[r²SCAN+D3(BJ)] Na3LiB2F10 in C2/m, no. 12: direction-averaged optical dielectric constant = 1.720, n_avg (long-wavelength limit, mean over directions) = 1.312